Computed values

| compound | symmetry | system | theory | remark | result |
|---|---|---|---|---|---|
| C₃H₉ClSn | P2₁/m | at 4 GPa | rVV10 | - | calculated band gap 4.56 eV |
| NpSi2 | C2/c | - | LDA | doubtful: the result may have an error that comes from the set-up or the analysis | largest single-site spin moment (m_max) 3.248 μ_B |
| Ca₂Ir₄CdSi₃ | P-4m2 | - | TPSS | - | N(E) within ~0.2 eV of E_F 0.322 states/eV per atom |
| AuBi | P6₃/mmc | - | WC | - | N(E) within ~0.2 eV of E_F 0.388 states/eV per atom |
| GaO | Imm2 | - | HSE06 | - | calculated E_g^dir 2.697 eV; polycrystalline shear modulus in the Voigt-Reuss-Hill approximation 44.22 GPa; Hill-averaged Young's modulus 113.7 GPa; ν_H 0.285; polycrystalline longitudinal sound velocity 5.663 km/s; transverse sound velocity v_t of the polycrystalline aggregate 3.106 km/s |
| Lu2Br5 | P21/m | -3% uniaxial strain along [010] | rVV10 | - | strain-induced change in total energy 4.650 meV per atom; uniaxial stress (+ tensile, − compressive) -1.803 GPa |
| Al₃N₂As | I-4m2 | +0.75% biaxial strain parallel to (001) | PET-OMAD-S (machine-learned potential) | - | lowest zone-centre optic mode frequency (negative when imaginary) 143.7 1/cm |
| RbZn₂I₅ | C2 | - | SevenNet-l3i5 (machine-learned potential) | - | bulk modulus 7 GPa |